Within HSE06, PbN2I2 [C2/m, #12] is found to have a calculated minimum direct band gap of 3.59 eV, a calculated SOC-corrected band gap of 2.45 eV and a calculated direct band gap with SOC of 2.64 eV.
Within HSE06, Cu2O(SeO4) [C2/m] is found to have a calculated minimum direct band gap of 3.32 eV.
RbPuSiS4 [P-1, #2] was studied in r2SCAN+rVV10, where its calculated minimum direct band gap equals 0.82 eV and its calculated SOC-corrected band gap equals 0.64 eV.
Within r2SCAN+rVV10, silicon(IV) selenide [P-4m2, #115] is found to have a calculated minimum direct band gap of 1.32 eV.
Within HSE06, Mg3Ga2Se6 [R3, #146] is found to have a calculated minimum direct band gap of 2.39 eV and a calculated SOC-corrected band gap of 2.34 eV.
Within HSE06, C12H10Mn2N4O10 [P21/c, #14] is found to have a calculated minimum direct band gap of 3.16 eV.
Ba5Ti2As6 [Pbam, #55] was studied in r2SCAN+rVV10, where its calculated minimum direct band gap equals 0.90 eV.
Within HSE06, AgFeCl3 [C2/m] is found to have a calculated minimum direct band gap of 3.48 eV.
Fr2IrF6 [I4/mmm] was studied in HSE06, where its calculated minimum direct band gap equals 2.17 eV.
PtGeSe [Pca21, #29] was studied in HSE06, where its calculated minimum direct band gap equals 1.48 eV, its calculated SOC-corrected band gap equals 0.86 eV and its calculated direct band gap with SOC equals 1.41 eV.
Cs2BaNpF8 [I-4m2, #119] was studied in HSE06, where its calculated minimum direct band gap equals 4.15 eV.
Within HSE06, CuHF3 [P21/c, #14] is found to have a calculated minimum direct band gap of 5.09 eV.